Calculated properties

| Formula | Case | Functional | Remark | ν̃_harm [cm⁻¹] |
|---|---|---|---|---|
| clean 2×1-reconstructed Si(001) surface | band of the symmetric Ge-H stretch of GeH2 bonded to two Ge (one mode per cell) at the reacting site after the step Ge2H6(g) → Ge2H5* + H* (at the two atoms of one dimer (bare Si and bare Ge)), 2.4 nm² cell | PBEsol | the product may have lower forms | 2044 |
| α-cristobalite SiO2(101) surface with 4.9 single silanol groups per nm² | band of the bend of OH bonded to Si (mixed with the Si-O stretch of OH bonded to Si; motion of the slab's own bonds; the 2nd highest in wavenumber of 3 such; one mode per cell) at the reacting site before the step Ge-O-H* + Hf(NMe2)4 → Ge-O-Hf(NMe2)3* + HNMe2 (earlier: GeCl4 binds at O-H and loses Cl as HCl, then H2O replaces the grafted group's Cl with OH, releasing HCl (three times)), 1.6 nm² cell | PBEsol | such values missed their lab check in r2SCAN+rVV10 | 1020 |